1. InGaZnO4 in a low-density amorphous state at 5.24 g/cm³, O vacancy holding one H (charge -1; with two electrons trapped on metals): r²SCAN (remark: not checked against measurements; a learned potential made the glass; without the cell's charged background, about 0.2 eV higher per unit of positive charge; with the core hole its sign may differ; some sites may ionize in a larger cell; some sites include a lasting rearrangement of the glass; most sites are probably less stable than at charge +1) O 1s core-level shift ΔEB in the initial-state approximation, averaged over all O within 4 Å of the defect and referenced to those atoms without the defect (mean value for 24 sites) -0.06 eV, initial-state ΔEB(O 1s) (mean for the defect's O neighbors within 4 Å, referenced to the same atoms in the defect-free cell, lowest of 24 sites) -0.22 eV, initial-state O 1s core-level shift (CLS) in binding energy, averaged over O within a 4 Å radius of the defect versus the same atoms in the pristine host, highest among 24 defect sites 0.24 eV